Simulation summary

Task: estimate the DFT-PBEsol result for a neutral molybdenum-on-tantalum antisite defect in Ti₂TaMo₂ in #166 (35-atom cell, from the pure elements).
Answer: E_f 0.13 eV

Q: What does DFT-PBEsol give for Sr4AsPClBr in P2/m (remark: doubtful)?
A: The electron band mass is 0.42 m0.

Q: What does optB86b-vdW+U give for a 2D sheet of vanadium(IV) selenide?
A: The ionization potential (IP) is 5.92 eV.

Q: What does r²SCAN+rVV10 give for the (11-20) surface of BaCoF6 in R-3m (10.9 Å film)?
A: The conduction band minimum below the vacuum level is 8.07 eV.

Q: What does SCAN give for Tl₂HfBr₂I₄ in #12?
A: The electron band mass is 1.18 m0.

Task: estimate the DFT (LDA) result for Rh₄LiSn₇ in #12 (close pair).
Answer: N(E) within ~0.4 eV of EF 0.466 states/eV per atom

Q: What does DFT-HSE06 give for LaZn₅Ga₂ in #71 (remark: doubtful: it includes the strain energy of another functional's geometry)?
A: The E_f is -0.33 eV atom⁻¹.

Task: estimate the DFT-PBEsol result for TiCoAl₂ in #166.
Answer: net magnetization 0.18 μB per atom

Q: What does mBEEF give for the MgCu₂Zn₄ (0001) surface in #166 (12.4 Å film) (remark: doubtful)?
A: The work function is 3.98 eV.

Q: What does DFT-HSE06 give for the ordered Cd₀.₈Zn₀.₂S₀.₂Te₀.₈ (11-20) surface in #160 (6.6 Å film)?
A: The ionization potential (IP) is 5.85 eV.

Q: What does DFT-PBEsol give for Li substituting for Ga in Ca2Pt2Ga in P-1 (1 in 6)?
A: The N(E) within ~0.4 eV of EF is 0.378 states/eV per atom.

Task: estimate the DFT-r2SCAN result for the Sc₃Rh₂In₃ (10-10) surface in #189 (6.4 Å film).
Answer: N(E) within ~0.2 eV of EF 0.815 states/eV per atom

Q: What does DFT-HSE06 give for aluminum-site silicon (site 2 of 2) in Ga₂Al₂BAs₅ in #160 (1 in 8) (remark: doubtful: it includes the strain energy of another functional's geometry)?
A: The substitutional energy is 2.05 eV.

Task: estimate the DFT-PBEsol result for Al2B2P3As in P3m1 (remark: without LO-TO splitting).
Answer: highest optical phonon frequency at Γ 711 cm-1

Task: estimate the DFT-r2SCAN result for TaFe₂Ni₉ in #123.
Answer: lattice parameter along the a axis 3.562 angstrom and c 10.64 angstrom

Q: What does BEEF-vdW give for a neutral phosphorus monovacancy (site 1 of 2) in Y₈P₃S₄ in #12 (30-atom cell)?
A: The N(E) within ~0.4 eV of EF is 0.436 states/eV per atom.

Task: estimate the rSCAN result for Tl₂InWO₃F₃ in #146 (remark: doubtful).
Answer: hole effective mass mh* harmonically averaged over directions 2.020 m0

Task: estimate the DFT-HSE06 result for copper-site aluminum in CuPbF₆ in #2 (1 in 4).
Answer: substitutional energy -7.13 eV

Q: What does DFT-HSE06 give for Fe3Co4NiB4 in Cmm2?
A: The N(E) within ~0.4 eV of EF is 0.227 states/eV per atom, the spin polarization near EF is -4.43 % and the largest on-site spin moment is 2.938 Bohr magnetons.

Task: estimate the DFT-PBEsol result for the RuFeSi (100) surface in #63 (7.6 Å film).
Answer: work function 5.18 eV

Q: What does DFT-HSE06 give for the Sc₃PdGe₃ (100) surface in #12 (9.5 Å film)?
A: The work function is 3.75 eV.

Task: estimate the DFT-r2SCAN result for ScZrZn₂ in #123.
Answer: cell volume per atom 18.4 Å³/atom

Task: estimate the DFT-PBEsol result for Mg substituting for Si in orthorhombic BeSiN2 in Pna21 (1 in 16) (remark: doubtful: the cell isn't fully relaxed).
Answer: net magnetic moment of the simulation cell (spin only) 2 Bohr magnetons and largest on-site spin moment 0.240 Bohr magnetons

Q: What does DFT-r2SCAN give for a (110)-cut slab of LaCoPdP₂ (about 8 Å thick ({100} on the underlying tetragonal axes), with Ru for the outermost Co)?
A: The N(E) within ~0.2 eV of EF is 0.580 states/eV per atom.

Q: What does DFT-r2SCAN give for HfNbVMoO₆ in #146 (remark: doubtful: the cell and its end members may not have kept one structure)?
A: The formation energy referenced to the R3 phases of HfV₂MoO₆ and HfNb₂MoO₆ is -30.16 meV/atom.

Task: estimate the vdW-DF-C09 result for nickel-site cobalt (site 1 of 2) in Mg₂Ni₃O₈ in #12 (1 in 6).
Answer: net magnetic moment of the simulation cell (spin only) 0.991 Bohr magnetons and largest on-site spin moment 0.641 Bohr magnetons

Task: estimate the DFT (LDA) result for the Pt₃Zn₂ (10-11) surface in #166 (9.7 Å film).
Answer: work function 4.99 eV

Q: What does DFT-PBEsol give for oxygen-site chlorine in Eu₂OI₂ in #72 (1 in 6) (remark: doubtful)?
A: The net magnetic moment of the simulation cell (spin only) is 84.78 Bohr magnetons and the largest on-site spin moment is 6.715 Bohr magnetons.

Q: What does PET-OMat-S (machine-learned potential) give for Ni₅Zn₂As in #139?
A: The GH is 60.17 GPa, the Young's modulus (Voigt–Reuss–Hill average) is 160.6 GPa, the C11 is 218.6 GPa, the C12 is 123.1 GPa, the C13 is 140.4 GPa and the C33 is 214.1 GPa.

Task: estimate the PBEsol+DMFT result for the Mg₄VO₅ (001) surface in #87 (6.4 Å film) (remark: not the ground state).
Answer: largest persistent d-electron local moment in the paramagnet 2.940 Bohr magnetons and maximum equal-time d-shell moment 3.001 Bohr magnetons

Task: estimate the DFT-PBEsol result for Nb substituting for Zr in ZrTiNi2Ge2 in R3m (1 in 4).
Answer: calculated width of the largest electronic gap close to EF 0.741 eV and calculated E_gap (HOMO-LUMO) 0.000 eV

Q: What does DFT-HSE06 give for the Cs₂TiClBr₅ (100) surface in #107 (14.9 Å film)?
A: The calculated band gap is 2.80 eV.